First-principles data

[r²SCAN+rVV10] PtHf2S3Se3 in Cm, No. 8, two-dimensional (2D) nanosheet, 2-layer slab (remark: doubtful): E_vac − E_VBM = 5.98 eV
[PET-MAD-S 1.6 (machine-learned potential)] Pd4SiP in I41/amd, No. 141: K_0 = 139 GPa
[DFT-PBEsol] ordered Mg0.4Cd0.6Te in Imm2, No. 44, (100) facet, 4.6 Å thick: CBM depth below vacuum = 3.29 eV
[LAK] La2Pd2O5 in P42/m, (101) surface, 8.5 Å film: E_vac − E_VBM = 4.76 eV